Calculations on a (0001) film of NbAu4 (about 12 Å thick ({111} on the underlying cubic axes), with Ni for the outermost Au) with GGA-PBEsol yield a near-Fermi-level density of states (DOS, window half-width ≈ 0.2 eV) of 1.752 states/eV per atom, a near-E_F spin polarization of -64.87 % and a largest single-site spin moment (m_max) of 0.627 Bohr magnetons. With GGA-PBEsol, we obtain for HfCoAl (#189) a near-Fermi-level density of states (DOS, window half-width ≈ 0.2 eV) of 0.709 states/eV per atom, an arithmetic mean of the Voigt and Reuss shear moduli of 58.36 GPa, a modulus of elasticity (Hill average) of 156.3 GPa, an elastic constant C11 of 239.3 GPa, an elastic constant C12 of 98.12 GPa and an elastic constant C13 of 151.0 GPa.